Simulation summary

r2SCAN+rVV10 run on F-43m SiGe(110) on P-4m2 AlInP2(100) [zincblende (110)] (remark: not checked against measurements) finished: VBO (SiGe relative to AlInP2) = 0.95 eV, CBO (SiGe relative to AlInP2) = -0.17 eV
r2SCAN+rVV10 with HSE06 band edges run on gadolinium oxide (110) covered by Ba4As2O(001) (remark: 4f levels left out) finished: VBO (Ba4As2O relative to Gd2O3) = 3.01 eV, CBO (Ba4As2O relative to Gd2O3) = -1.25 eV
r2SCAN+rVV10 with HSE06 band edges run on P3121 BaZnO2(01-12) on F-43m CuI(110) finished: VBO (BaZnO2 relative to CuI) = -1.13 eV, CBO (BaZnO2 relative to CuI) = 0.30 eV
r2SCAN+rVV10 run on cadmium tin phosphide (110) covered by gallium arsenide (110) (remark: not checked against measurements) finished: VBO (GaAs relative to CdSnP2) = 0.29 eV, CBO (GaAs relative to CdSnP2) = 0.38 eV